amorphous SiO2 with 2.1 OSiMe3 and 2.1 OH per nm², O atom (in C5H8O2; bonded to C, and to Si of the surface; accepting an H bond from O) of reacted acetylacetone (enol) (turned into C6H11O2 (with CH3 from the slab, on Si)), coverage 0.69 per nm²
functional: r²SCAN+rVV10
remark: one small patch, and a learned potential made the glass; the surface is metastable, as it has a lower form; other products may be lower
r(O-C): 1.46 angstrom
distance from adsorbate O to the bonded surface Si atom: 1.65 angstrom
length of the hydrogen bond accepted from oxygen, measured between H and the acceptor: 1.82 angstrom
height above the topmost non-hydrogen atom of the adsorbate-free surface: -0.3 angstrom